[transition-state theory on HSE06-D3(BJ)//r2SCAN+rVV10] a-HfO2 (6.7 OH/nm²), (cyclopentadienyl)tris(dimethylamido)hafnium adsorbed on a full inhibitor layer of trimethoxy(phenyl)silane (bound by SiPh(OMe)3 + H* → SiC8H11O2* + CH4O; 2.5 per nm²), 1.19 nm² cell (remark: not checked against measurements; one patch of a glass that a learned potential made; with estimated vibrations): Arrhenius Ea for molecular desorption at 250 °C = 0.73 eV, log10(k_des/s⁻¹) for molecular desorption at 150 °C = 10.4, log10(k_des/s⁻¹) for molecular desorption at 250 °C = 12.1